Simulation summary

We ran DFT-LDA on SrPbTi2O6 (P4/mmm) and found that its theoretical smallest direct gap is 1.955 eV.
When a 2D slab of SnS2 (+4% uniaxial strain along the shortest lattice vector, other dimensions fixed) is calculated with PBEsol0, the theoretical smallest direct gap is 3.337 eV.
We ran rev-vdW-DF2 on ScAl2BN4 (P3m1) and found that its theoretical smallest direct gap is 1.050 eV.
We ran TPSS on Ba2InSbSe5 (Cmc21) (uniaxially strained by +2.25% along [001], zero transverse strain) and found that its theoretical smallest direct gap is 1.403 eV.